DFT results

Within r2SCAN meta-GGA, B on Ga's site next to Zn on Ga's site in wurtzite GaN (P63mc) (charge -1, C1 symmetry, local vibrational mode: the 5th highest of 8, mainly a stretch of N-B, in a phonon gap) is found to have a normalized kinetic energy distribution (KED) weight in the mode for a neighboring N atom 1.70 Å away from the defect's B of 0.34, a fraction of the mode's kinetic energy localized on the defect's B atom of 0.28, a normalized kinetic energy distribution (KED) weight in the mode for a neighboring N atom 1.68 Å away from the defect's B of 0.10, a normalized kinetic energy distribution (KED) weight in the mode for a neighboring N atom 1.67 Å away from the defect's B of 0.06 and a tilt of the defect B atom's oscillation direction away from the c-axis of 15 °.

Within transition-state theory on r²SCAN+rVV10, the reaction Ru(EtCp)2 → C14H17Ru* + H* (by C-H scission; Ru(EtCp)2 = bis(ethylcyclopentadienyl)ruthenium) at a full inhibitor layer of pyrrole (bound by pyrrole → C4H4N* + ½ H2; 4.0 per nm²) on pristine Cu(111) (1.48 nm² cell, gas at 10 Pa) (remark: not checked against measurements; with estimated vibrations) is found to have an Arrhenius E_a of the reaction from the adsorbed state at 250 °C of 1.82 eV, a log10 A (s⁻¹), reaction from the adsorbed state, 250 °C of 13.9, a log10 of the first-order rate constant for reaction of the adsorbed species, in s⁻¹, at 250 °C of -3.6 and a log10 of the reaction probability per surface collision at 250 °C of -13.2.

the aqueous conversion of [Bi(C3H4N2)(H2O)7]³⁺ (dodecahedral, singlet, ligand bound by 1 ring N, protonated at ring N) to [Bi(C3H4N2)(H2O)8]³⁺ (capped square antiprismatic, singlet, ligand bound by 1 ring N, protonated at ring N) (balanced by liquid water; ligand, in any protonation state: pyrazole) was studied in ωB97M-V/SMD//B3LYP-D4 with no outer waters (remark: not checked against measurements), where its Gibbs energy change under standard-state conditions at 25 °C equals 9.8 kJ mol⁻¹.

Within rev-vdW-DF2, the band of the twist of SiH2 bonded to two Si (one mode per cell) at the reacting site before the step Cl* + H* → HCl(g) (with both atoms from the first of two neighbouring top atoms that aren't dimerised (SiH-Cl and SiH-H); each site atom also has an outer H) on H/Si(001)-(2×1) (fully covered apart from the reacting sites) (2.4 nm² cell) is found to have a ν̃_harm of 578 cm⁻¹.

The reaction N-H* + HfCp2Me2 → N-Hf(C5H5)Me2* + CpH (HfCp2Me2 = bis(cyclopentadienyl)dimethylhafnium) on amorphous Si3N4, surface groups: 4.3 NH2/nm² + 4.3 NH/nm² (1.16 nm² cell) was studied in ωB97M-V//r²SCAN+rVV10 (remark: r2SCAN+rVV10 missed its lab check on barriers; an approximate top, which may be no true saddle; its edge-sharing tetrahedra may be unusually reactive; one patch of a glass that a learned potential made; the slab has a lower form), where its reaction barrier from the adsorbed state equals 2.23 eV and its ΔE_TS (vs. separated reactants) equals 1.25 eV.

An In atom (bonded to 6 O; 3.94 Å from the defect) at an O vacancy holding one H (charge -1; as H on metal; the missing O was bonded to 1 In, 1 Ga and 1 Zn; nearest metals Ga at 1.8 Å, Zn at 2.1 Å, In at 2.6 Å, Zn at 2.7 Å and Zn at 3.3 Å) in amorphous InGaZnO4 was studied in r2SCAN meta-GGA (remark: not checked against measurements; a learned potential made the glass; it may ionize in a larger cell; metals trap two of the electrons, and in HSE06 such forms are almost never as stable as charge +1; includes a lasting rearrangement of the glass; without the cell's charged background, about 0.2 eV higher per unit of positive charge; with the core hole its sign may differ), where its In 1s binding energy shift in the initial-state approximation, relative to the In mean in the pristine film equals 0.29 eV and its In 1s binding energy shift in the initial-state approximation, relative to the same atom without the defect equals -0.14 eV.

Within PBE0-D3(BJ)//ωB97X-D3(BJ), the gas-phase reaction CH3CH2SH + SiH(OSiH3)3 → H2 + Si(OSiH3)3(SCH2CH3) (second reactant: a molecular model of a hydride; surface modeled: silica) (remark: not checked against measurements) is found to have a ΔH‡ (298 K, singlet path, vs. separated reactants) of 163.2 kJ mol⁻¹.

Within PBE0-D3(BJ), the gas-phase reaction Hf(NHEt)(NMe2)3 → Hf(NH2)(NMe2)3 + C2H4 is found to have a magnitude of the imaginary frequency at the transition state of 1069 cm⁻¹, an internuclear distance of the partially broken C-H bond in the activated complex of 1.708 angstrom, an internuclear distance of the partially broken N-C bond in the activated complex of 1.546 angstrom and a d(N-H) of the forming bond in the transition state of 1.153 angstrom.

CCHCHCHCC/Ir(111) was studied in rev-vdW-DF2 (remark: this method missed its lab check), where its E_f (vs. CH4(g), H2(g)) equals 6.27 eV.

tetragonal (P42/nmc) ZrO2 with Ce on 6.25% of the cation sites (clamped to the polar phase's (111) plane at -2% biaxial strain, in its own lowest orientation, one quasi-random Zr30Ce2O64 cell) was studied in DFT-LDA (remark: not checked against measurements), where its average high-frequency dielectric constant ε_∞ equals 5.76.

Within r²SCAN-D4//ωB97X-D3(BJ), the gas-phase dissociative ionization e⁻ + CuCp(PH3) → CuCp⁺ + PH3 + 2 e⁻ (remark: not checked against measurements) is found to have a 0 K thermochemical limit for the reaction of 9.52 eV.

Within r²SCAN+rVV10, the reaction Cu* + 2 Cl* + CH3OH(g) → Cu vacancy + CuCl(OCH3)(g) + HCl(g) at a top Cu atom (originally bonded to 4 Cl) on CuCl2(001) surface (1.67 nm² cell) (remark: this method missed its lab check on which materials etch; a lower magnetic state may exist) is found to have a ΔE_rxn per atom removed (overall reaction) of 4.11 eV.

Within r²SCAN+rVV10, F2 adsorbate on the (101) surface of α-cristobalite SiO2 bearing 2.4 Me3SiO– and 2.4 OH groups per nm² (coverage 0.61 per nm², intact) (remark: not checked against measurements; one of several forms of this termination; at best metastable, as a reacted form is lower in r2SCAN+rVV10) is found to have an adsorption energy, defined as E(adsorbate/surface) − E(surface) − E(free adsorbate) of -0.26 eV.

gaseous RhCl(CO)2 (10 Pa in 100 Pa of N2) was studied in CCSD(T)//PBE0-D3(BJ) (remark: not checked against measurements), where its log10 of the equilibrium monomer fraction at 100 °C, per formula unit equals -10.7, its log10 of the equilibrium monomer fraction at 200 °C, per formula unit equals -6.9, its log10 of the equilibrium monomer fraction at 300 °C, per formula unit equals -4.4 and its log10 of the equilibrium monomer fraction at 400 °C, per formula unit equals -2.7.

*CH2CH → *C2H2 + *H on Al3Ta(110) (Al-terminated) was studied in optB88-vdW//rev-vdW-DF2 (remark: not checked against measurements), where its reaction energy with each species adsorbed separately equals 0.59 eV.

the gas-phase dissociative electron attachment e⁻ + WCpH → WCp + H⁻ was studied in r²SCAN-D4//ωB97X-D3(BJ) (remark: not checked against measurements; a ground state's spin is unsure; a structure keeps a stray imaginary mode), where its 0 K thermochemical limit for the reaction equals 2.81 eV.

Within LDA on r²SCAN+rVV10 geometries, a vacancy of N at the 180° domain wall on (10-10) in wurtzite AlN (the zigzag inversion boundary IDB*, charge +3, one defect per 93 Å² of wall, wall moving held flat) (remark: not checked against measurements) is found to have an energy barrier for moving the defect-free domain wall over the same wall area of 2.976 eV.

the gas-phase dissociation ZrCl3(StBu) → ZrCl3 + StBu was studied in ωB97M-V//ωB97X-D3(BJ) (remark: not checked against measurements), where its dissociation energy at 0 K equals 3.59 eV.

The reaction SiMe2(NMe2)2 → SiMe2(NMe2)* + NMe2* (SiMe2(NMe2)2 = bis(dimethylamino)dimethylsilane) on TiN (100), bare (1.16 nm² cell, gas at 10 Pa) was studied in transition-state theory on rev-vdW-DF2//r²SCAN+rVV10 (remark: this method missed its lab check on sticking probabilities; the product can fall back, so it assumes a further step that takes 1 s), where its log10 of the net turnover frequency in s⁻¹ at 150 °C, neglecting competing reactions equals -3.9, its log10 of the net turnover frequency in s⁻¹ at 250 °C, neglecting competing reactions equals -4.6, its log10 of the net turnover frequency in s⁻¹ at 350 °C, neglecting competing reactions equals -6.2 and its log10 of the net turnover frequency in s⁻¹ at 450 °C, neglecting competing reactions equals -7.5.

A Na substitutional on Zn adjacent to the H interstitial in cubic ZnS (charge 0, C3v symmetry, local vibrational mode: the 7th highest of 8, mostly of atoms other than the defect's H and Na, in a phonon gap) was studied in r2SCAN meta-GGA (remark: its lab check passed, but had no case like this), where its ν_harm equals 253 cm⁻¹.

Within scalar-relativistic LDA, an isolated pair of neutral He and In atoms (lowest electronic state found, classical scattering by the repulsive part of the potential, by centre-of-mass energy) (remark: not checked against measurements) is found to have a momentum-transfer cross section at 100 eV of 1.72 Å², a momentum-transfer cross section at 300 eV of 0.849 Å², a momentum-transfer cross section at 1000 eV of 0.351 Å² and a momentum-transfer cross section at 3000 eV of 0.129 Å².

Bi2Ir2O7 (Fd-3m, no. 227) (r2SCAN structure) was studied in HSE06 + Boltzmann transport with a constant mean free path (remark: not checked against measurements), where its Δρ_⊥/ρ_0 (orbital, averaged over three axes, Bλ = 100 T·nm) equals 1.4 %, its Δρ_⊥/ρ_0 (orbital, averaged over three axes, Bλ = 1000 T·nm) equals 16 %, its longitudinal Lorentz-force magnetoresistance Δρ/ρ_0 (three-axis mean, B × mean free path = 100 T nm) equals 0.28 % and its longitudinal Lorentz-force magnetoresistance Δρ/ρ_0 (three-axis mean, B × mean free path = 1000 T nm) equals 6.1 %.

Within r²SCAN+rVV10, triethylaluminium adsorbed on a full inhibitor layer of (dimethylamino)trimethylsilane (bound by SiMe3(NMe2) → SiC5H14N* + ½ H2; 2.0 per nm²) on pristine Mo(110) (1.54 nm² cell) (remark: the inhibitors move aside, over an unknown barrier) is found to have a nearest-neighbor distance from the molecule's Al to surface Mo of 2.72 angstrom, a height of the precursor Al atom above the topmost heavy atom of the undisturbed layer of -2.5 angstrom and a net charge of the adsorbed molecule by Bader charge analysis of -0.40 e.

the aqueous cleavage of the Ti-O bond of Ti(OH)2F-OTi(OH)3 (a cluster model of TiO2) by OH⁻ (3 further explicit waters, etchant at 1 mol/L, hydrolysis) was studied in r²SCAN-D4/SMD//B3LYP-D4 (remark: this method missed its lab check; includes the metal's uptake of water; the metal may hold too few waters; forms with a further bridge, which can be much lower, were left out), where its Gibbs free energy of the reactant complex relative to the separated reactants at 25 °C equals -58.9 kJ mol⁻¹, its activation free energy ΔG‡ for breaking the Ti-O bond at 25 °C (referenced to infinitely separated reactants) equals -15.8 kJ mol⁻¹ and its Gibbs free energy of the product complex relative to the separated reactants at 25 °C equals -28.3 kJ mol⁻¹.